Computed values

At the harmonic transition-state theory on r²SCAN+rVV10//rev-vdW-DF2 level, the dissociation of adsorbed MoOCl3 into adsorbed MoOCl2 and Cl on Mo/N-terminated β-Mo2N(001) (remark: the same calculation in rev-vdW-DF2 missed its lab check on barriers; may include the slab's own magnetism; it probably has a faster way to split) shows a log₁₀ of the forward rate constant kf (s⁻¹) at 200 °C of 10.8, a log₁₀ of the forward rate constant kf (s⁻¹) at 300 °C of 11.2, a log₁₀ of the forward rate constant kf (s⁻¹) at 400 °C of 11.5, a log10(k_rev/s⁻¹) at 300 °C, per site at unit coverages of 12.1 and a log10 γ at 300 °C, γ = reaction probability per gas-surface collision of 0.0. According to harmonic transition-state theory on rev-vdW-DF2, the dissociation of adsorbed SiH3N(CH3)2 into adsorbed SiH2N(CH3)2 and H on Mo(111) (remark: this method missed its lab check on barriers; it probably has a faster way to split) has a log₁₀ of the forward rate constant kf (s⁻¹) at 200 °C of 12.9, a log₁₀ of the forward rate constant kf (s⁻¹) at 300 °C of 12.9, a log₁₀ of the forward rate constant kf (s⁻¹) at 400 °C of 12.9, a log10(k_rev/s⁻¹) at 300 °C, per site at unit coverages of -0.5 and a log10 γ at 300 °C, γ = reaction probability per gas-surface collision of 0.0.